DFT results

Task: estimate the the RPA on the rivals' mixture (on r2SCAN's orbitals) result for ordered Mg$_{0.5}$Hg$_{0.25}$Zn$_{0.25}$Se [I$\bar{4}$2m].
Answer: ΔE$_{RPA}$ relative to the competing phase mixture 25 meV per atom

Task: estimate the the RPA on the rivals' mixture (on r2SCAN's orbitals) result for Hf$_3$Ni$_4$Ge$_4$ [Immm].
Answer: ΔE$_{RPA}$ relative to the competing phase mixture 7 meV per atom

Q: What does the RPA on the rivals' mixture (on r2SCAN's orbitals) give for ordered Hf$_{0.8}$Zr$_{0.2}$N [I4/m]?
A: The ΔE$_{RPA}$ relative to the competing phase mixture is 40 meV per atom.

Q: What does the RPA on the rivals' mixture (on r2SCAN's orbitals) give for HgZn2Se3 [Cc]?
A: The ΔE$_{RPA}$ relative to the competing phase mixture is 20 meV per atom.